Simulation summary

[LAK] In3GaAs3Sb (Pmm2), neutral As-on-Sb antisite, 32-atom cell, from the pure elements (remark: doubtful: it includes the strain energy of another functional's geometry): defect formation energy = -0.67 eV
[SevenNet-0 (machine-learned potential)] CoNiAs (P-62m, no. 189), point defect Ni_{As}⁰ (next to 3 Co and 6 Ni), vs. pure elements, 27 atoms/cell (remark: doubtful: it relaxed to a cell whose proportions differ from the given one's by over 8%): defect formation energy = 1.41 eV